Simulation summary

When CH₂C(C)CH adsorbed on the Ru(0001) surface is calculated with rev-vdW-DF2, the shortest C-Ru distance (adsorbate C, surface Ru) is 1.95 angstrom, the length of the longest C-C bond within the adsorbed species is 1.49 angstrom and the maximum C–H bond distance in the adsorbate is 1.10 angstrom.
We ran rev-vdW-DF2 on COS adsorbed on bare RuAl(110) (coverage 1.00 per nm², intact) (remark: at best metastable, as a reacted form is lower in r2SCAN+rVV10) and found that its shortest adsorbate–surface C–Ru distance is 2.00 angstrom.
We ran r²SCAN+rVV10 on benzene adsorbed on bare RuO2(110) (molecularly adsorbed at 0.85 per nm²) (remark: the slab's magnetism is unchecked; the slab's magnetism is probably much exaggerated) and found that its shortest adsorbate–surface C–Ru distance is 2.25 angstrom, its shortest adsorbate–surface C–O distance is 1.44 angstrom, its largest Δr(C–C) upon adsorption is 0.225 angstrom and its largest-magnitude change in C-H bond length on adsorption (signed) is 0.014 angstrom.
We ran rev-vdW-DF2 on Ru(acac)3 adsorbed on Ru/Si-terminated CsCl-type RuSi(110) (acac: acetylacetonate) and found that its shortest C-Ru distance (adsorbate C, surface Ru) is 2.20 angstrom, its shortest O-Si distance (adsorbate O, surface Si) is 1.80 angstrom, its shortest O-Ru distance (adsorbate O, surface Ru) is 2.20 angstrom, its length of the longest C-C bond within the adsorbed species is 1.52 angstrom, its maximum Ru–O bond distance in the adsorbate is 2.08 angstrom and its maximum C–O bond distance in the adsorbate is 1.43 angstrom.